Calculated properties

1. amorphous MoO3, OH coverage 4.1 nm⁻² (native MoOx model), reaction O-H* + HfI4 → O-HfI3* + HI, slab cell with a surface area of 1.46 nm²: r²SCAN+rVV10 (remark: one patch of a glass that a learned potential made) Bader partial charge on the reacting O atom in the transition-state structure -1.09 e, Bader partial charge on the reacting H atom in the transition-state structure 0.28 e, Bader partial charge on the reacting Hf atom in the transition-state structure 2.26 e, Bader partial charge on the reacting I atom in the transition-state structure -0.22 e
2. amorphous oxide of In and Zn in the atomic ratio 1:5, O atom (bonded to 1 In and 3 Zn; 3.00 Å from the defect) at an O vacancy holding one H (charge +1; as H on metal; the missing O was bonded to 3 In; nearest metals In at 2.1 Å, In at 2.2 Å, In at 2.9 Å, In at 3.5 Å and Zn at 3.6 Å): r²SCAN (remark: such values missed their lab check; a learned potential made the glass) C_Q(¹⁷O) 1.62 MHz, η (EFG) 0.56
3. MnP-type NiSi, substitutional Sn impurity at the Si site: PBEsol (remark: not checked against measurements) relaxation volume ΔV_rel 9.4 Å³, dE_f/dε for biaxial strain in the (001) plane, tension positive -124 meV/%, formation energy change per unit tensile strain under [100] uniaxial stress -42 meV/%
4. cubic BN, substitutional Na impurity at the B site, defect conc. 1E20/cm3, q = +1, 3 unpaired e⁻, excl. free-carrier scattering: r²SCAN + T-matrix and Boltzmann transport (remark: this method missed its lab check on dopants that give free carriers; the defect's scattering is probably a little low; leaves out scattering by the defect's spin or reorientation) κ_L (300 K, boundary MFP 20 nm) 54.7 W/mK, κ_L (300 K, boundary MFP 100 nm) 131 W/mK, κ_L (300 K, boundary MFP 1000 nm) 223 W/mK
5. gaseous AuBr2, name: gold dibromide: r²SCAN-D4//ωB97X-D3(BJ) (remark: not checked against measurements) IP_vert 9.72 eV, vertical electron affinity 3.82 eV, adiabatic electron affinity (EA_a) 3.90 eV, anion vertical detachment energy 4.00 eV
6. La-doped monoclinic ZrO2 (P21/c) with 6.25% of cation sites doped, charge-compensating O vacancies on 1.56% of O sites and uncompensated O vacancies on a further 1.56%, 0 GPa, Zr30La2O62 quasirandom supercell, single configuration: PBEsol (remark: not checked against measurements) energy referenced to the polar Pca21 structure -24.2 meV per formula unit
7. the reaction PFO* → PF* + O* on Ru(0001): optB88-vdW//rev-vdW-DF2 (remark: not checked against measurements) surface reaction energy ΔE, each adsorbate in its own cell -0.63 eV
8. the gas-phase reaction Hf(vinyl)4 → HfH(vinyl)3 + C2H2: ωB97M-V absolute value of the TS imaginary frequency 176 cm⁻¹, r‡(C···H), breaking 2.020 Å, r‡(Hf···C), breaking 2.494 Å, d(Hf-H) of the forming bond in the transition state 1.857 Å
9. clean Si-Co-Si trilayer-terminated CoSi2(111), In atom (in Cl2In; bonded to 2 Cl, and to Co and 2 Si of the surface) of reacted InCl3 (split into Cl2In (on Co and Si) and Cl (on Co and Si)), adsorption density 0.91 nm⁻²: r²SCAN ΔSCF on r²SCAN+rVV10 geometries (remark: not checked against measurements; other products may be lower) XPS chemical shift of In 3d5/2 vs. In bonded to 3 Cl in InCl3(g) (adsorbate-free surface work function added) -3.40 eV, In 3d5/2 binding-energy shift excluding final-state relaxation, with the pre-adsorption surface work function added (reference: In bonded to 3 Cl in gas-phase InCl3) -0.40 eV, screening contribution ΔE_scr to the In 3d5/2 XPS shift from In with 3 Cl nearest neighbours in InCl3 vapour, after adding the surface's pre-adsorption work function -3.00 eV
10. Ge(111)-2×2 adatom surface, otherwise clean, reaction Cl* + H* → HCl(g) (recombinative desorption) at an adatom and the nearest rest atom (Ge-Cl and Ge-H), lateral cell area of 1.66 nm²: HSE06-D3(BJ)//r²SCAN+rVV10 (remark: not checked against measurements) reaction energy with products at infinite separation 1.50 eV, energy of reaction to the adsorbed products (desorption not included) 1.15 eV, desorption energy of the gaseous product 0.35 eV
11. rhombohedral GeTe, substitutional Se impurity at the Te site: r²SCAN+rVV10 with HSE06 band edges (remark: this method missed its lab check) single stable charge state of the dopant 0.00 e
12. amorphous oxide of In and Ga in the atomic ratio 1:2, O atom (bonded to 2 In and 1 Ga; 2.54 Å from the defect) at an O vacancy holding two H (charge 0; as two H on metals; the missing O was bonded to 1 In and 2 Ga; nearest metals Ga at 1.9 Å, In at 2.4 Å, In at 3.1 Å, Ga at 3.3 Å and Ga at 3.4 Å): r²SCAN (remark: not checked against measurements; a learned potential made the glass; includes a lasting rearrangement of the glass; with the core hole its sign may differ) O 1s binding energy shift in the initial-state approximation, relative to the O mean in the pristine film -1.15 eV, initial-state contribution to the O 1s binding energy shift, referenced to the same atom with no defect present -0.33 eV